Calculated properties

r2SCAN predicts that LaNi2SbAs (space group P4/nmm) has a L* of 74, an a* value of -2, a b* (CIELAB color) of 5 and a chroma (C*ab) of 5.